Simulation summary

amorphous InGaZnO4 of low density (4.75 g/cm³), In atom (bonded to 5 O at 2.04 to 2.36 Å), defect-free, quenched sample 1
functional: LAK on r²SCAN geometries
remark: such values missed their lab check, which had only other elements; a learned potential made the glass
quadrupole coupling C_Q of ¹¹⁵In: 255 MHz

amorphous form of In2O3, In atom (with a share of the trapped electrons; neighbours O at 2.12, 2.12, 2.14 and 2.20 Å; nearest metal In at 3.04 Å; 2.75 Å from the defect) at interstitial H (charge -1; as a hydroxyl; nearest metals In at 2.6 Å, In at 2.7 Å, In at 2.8 Å, In at 2.9 Å and In at 2.9 Å)
functional: DFT (r2SCAN)
remark: such values missed their lab check, which had only other elements; a learned potential made the glass; it may ionize in a larger cell; metals trap two of the electrons, and in HSE06 such forms are almost never as stable as charge +1; includes a lasting rearrangement of the glass; the sign means little, as η is near 1
quadrupole coupling C_Q of ¹¹⁵In: -121 MHz
field-gradient asymmetry η: 0.99

amorphous mixed oxide of indium, gallium and zinc in the atomic proportions 4:1:1, In atom (bonded to 5 O; 3.90 Å from the defect) at interstitial H (charge -1; as a hydroxyl; nearest metals In at 2.3 Å, Zn at 2.4 Å, In at 2.6 Å, In at 2.7 Å and In at 3.4 Å)
functional: LAK on r²SCAN geometries
remark: such values missed their lab check, which had only other elements; a learned potential made the glass; it may ionize in a larger cell; metals trap two of the electrons, and in HSE06 such forms are almost never as stable as charge +1; includes a lasting rearrangement of the glass
quadrupole coupling C_Q of ¹¹⁵In: -207 MHz

amorphous mixed oxide of indium, gallium and zinc in the atomic proportions 2:1:2, In atom (bonded to 6 O at 2.10 to 2.60 Å), quenched structure 3, no defects
functional: r²SCAN with semicore states
remark: such values missed their lab check, which had only other elements; a learned potential made the glass; the sign means little, as η is near 1
quadrupole coupling C_Q of ¹¹⁵In: 128 MHz